DFT results

| compound | space group | system | functional | remark | ionization energy [eV] |
|---|---|---|---|---|---|
| Cd5ZnSe6(10-10) surface | P31m | film 12.8 angstroms in thickness | EV93 | - | 5.45 |
| SrThCl6(10-10) surface | R-3 | film 7.8 angstroms in thickness | PBEsol | - | 7.83 |
| SrCuSF(1 0 0) surface | P4/nmm | film 13.6 angstroms in thickness | r2SCAN+D4 | - | 3.70 |
| ZrO2 | Pca21 | (110) surface, 7.3 Å film | r2SCAN+D3(BJ)-ATM | - | 6.00 |
| Li3CeSb2(10-10) surface | P-3m1 | film 15.7 angstroms in thickness | HSE06 | - | 4.09 |
| TlCuHfS3 | Cmcm | (110) surface, 10.6 Å film | PBEsol | - | 5.06 |
| CsHSe | R3m | (11-20) surface, 8.4 Å film | LDA | - | 4.31 |
| SiSn(1 0 0) surface | Pmna | hydrogen-terminated film, 8.3 Å thick | r2SCAN+rVV10 | - | 4.69 |
| lithium aluminum selenide(0 1 0) surface | Pna2_1 | film 12.4 angstroms in thickness | PBEsol | - | 6.21 |
| InSb2S4F | - | Mg substituting for Sb (5-fold site) in a sheet, 1 in 8 | HSE06 | doubtful | 6.13 |
| SnZrS3(0 1 0) surface | Pnma | film 5.5 angstroms in thickness | HSE06 | - | 6.29 |
| Pb4CdS5 | Immm | (100) surface, 8.2 Å film | vdW-DF3-opt1 | - | 4.94 |
| Cd4AsSe2I(1 0 0) surface | I-42m | film 15.6 angstroms in thickness | r2SCAN | - | 5.21 |
| CsCrSe2(11-20) surface | R-3m | film 7.7 angstroms in thickness | HSE06 | - | 3.80 |
| Ag2HgGeSe2Te2(1 1 0) surface | Fmm2 | film 15.3 angstroms in thickness | r2SCAN | - | 5.34 |
| MgCdS2(1 0 0) surface | Pna2_1 | film 10.6 angstroms in thickness | LDA | - | 6.41 |
| SnGe2Se2Te(1 1 0) surface | Cmc2_1 | film 17.1 angstroms in thickness | TPSS | - | 4.47 |
| NaSrBi | - | (10-10) slab, film thickness ~7 Å, plane indexed on the ordered lattice, Ca replacing the outermost Sr atoms | HISS+SOC | - | 3.52 |
| PbCd2ZnSe4 | Cm | (010) surface, 8.5 Å film | r2SCAN | - | 5.50 |
| CsRbIn2O2(0 1 0) surface | Cm | film 5.3 angstroms in thickness | TASK | doubtful: the cells may differ in a second way, such as a distortion that only some of them made, so their differences needn't come from the stated change | 2.66 |
| In2GaPSb2(11-20) surface | P3m1 | film 8.7 angstroms in thickness | HSEsol | - | 5.13 |
| ZrSnS4 | Cm | atomically thin sheet, 4-layer-thick film | rVV10 | - | 6.54 |
| Ba2AuN | R-3m | (11-20) surface, 14.0 Å film | PBEsol | - | 2.63 |
| Rb2MgCl2I2 | I4/mmm | (100) surface, 12.7 Å film | r2SCAN+rVV10 | - | 5.59 |